First-principles data

Crystal; Space group; Functional; Calculated band gap E_g [eV]
trigonal Ca2F9NaRb3; No. 164; HSE06; 0.00
cubic AlHfNiRu; No. 216; r2SCAN; 0.00
trigonal indium(I) sulfide; No. 157; HSE06; 0.00
Rb2BeSiSe4; Fddd; HSE06; 3.28
monoclinic B4EuGa3O12; No. 5; HSE06; 2.80
Li3PoO3(OH); P21/m; HSE06; 4.77
hexagonal BiNi2Te2; No. 194; HSE06; 0.00
tetragonal Rh4Ru; No. 87; r2SCAN; 0.00
triclinic AgAu2F8; No. 2; HSE06; 2.25
HfAu6Al; C2/m; r2SCAN; 0.00
rhombohedral Bi2MgO6Pb; No. 146; HSE06; 3.34
La2Ni4IrSn3; P-4m2; r2SCAN; 0.00
monoclinic Se4TiV2; No. 12; HSE06; 0.60
trigonal CGa2NZr4; No. 164; r2SCAN; 0.00
monoclinic Se6Si2Sn; No. 15; r²SCAN+rVV10; 1.50
monoclinic ordered PdGe0.25Si0.75; No. 6; HSE06; 0.00